DFT results

Formula  Symmetry  System  Functional  Remark  Result
Cu2AgTeS3Cl  Cm  -  DFT-PBE  -  mixing enthalpy with respect to R3m Cu₃TeS₃Cl and R3m Ag₃TeS₃Cl -1.050 meV atom⁻¹
W₃NbS₈  No. 187  Sb_S (site 3 of 4), 1 out of 24  PBE+D3(BJ)  doubtful  density of states within about 0.4 eV of the Fermi energy 0.306 states/eV per atom
MgO  -  (001) film, about 10 Å thick, with Ge for the outermost Mg  DFT-HSE06  -  theoretical band gap Eg 2.7 eV
Mo₃WN₄  No. 164  P_N (next to 6 Mo), 1 out of 16  SevenNet-l3i5 (machine-learned potential)  -  ΔE_sub 0.6 eV